DFT results

| Crystal | Case | Theory | Remark | Quadrupole coupling C_Q of ¹⁷O [MHz] |
|---|---|---|---|---|
| amorphous indium gallium oxide with an atomic In:Ga ratio of 1:5 | O atom (bonded to 3 Ga; 3.12 Å from the defect) at interstitial H (charge -1; as a hydroxyl; nearest metals Ga at 2.5 Å, Ga at 2.5 Å, Ga at 2.6 Å, Ga at 2.6 Å and Ga at 3.0 Å) | HSE06 on r2SCAN geometries | such values missed their lab check; a learned potential made the glass; metals trap two of the electrons, and in HSE06 such forms are almost never as stable as charge +1 | 5.25 |
| non-crystalline In–Ga–Zn oxide with [In]:[Ga]:[Zn] = 1:4:1 | O atom (bonded to 3 Ga at 1.90 to 1.95 Å), defect-free, quenched sample 7 | LAK on r2SCAN geometries | such values missed their lab check; a learned potential made the glass | 5.86 |